First-principles data

aqueous cleavage of the Si-N bond of Si(OSi(OH)3)(OH)2-NHSiH3 (a cluster model of nitride with silica on it) by HF2⁻, associative attack at 1 molar etchant, with 3 more water molecules included explicitly by ωB97M-V/SMD//B3LYP-D4 (remark: this method missed its lab check; ωB97M-V's Si-N barriers are far below those from measured etch rates) → gas-phase electronic part of the Gibbs energy barrier at 25 °C -89.7 kJ/mol, continuum solvation part of the Gibbs energy barrier at 25 °C 53.2 kJ/mol, zero-point part of the Gibbs energy barrier at 25 °C 11.4 kJ/mol, thermal enthalpy part of the Gibbs energy barrier at 25 °C -7.3 kJ/mol, entropic (-TΔS) part of the Gibbs energy barrier at 25 °C 71.9 kJ/mol